DFT results

Compound, System, Theory, Remark, Free-surface segregation energy from an interstitial site in bulk Mo (negative if bound) (solute at its most stable site on either fracture surface) [eV]
H impurity at the bcc-Mo Σ11(113)[1-10] STGB, one solute atom per 0.99 nm², DFT (r2SCAN), not checked against measurements, -1.60